DFT results

Hf3Ge2 (P4/mbm) | DFT-PBEsol | density 12.34 g cm⁻³ | energy relative to competing phases -11 meV/atom | N(E_F) 0.69 per eV per atom
Ca6Al2O (C2/m) | r2SCAN+rVV10 | density 2.17 g cm⁻³ | energy relative to competing phases 51 meV/atom | atomization energy per atom 3.45 eV per atom | N(E_F) 0.36 per eV per atom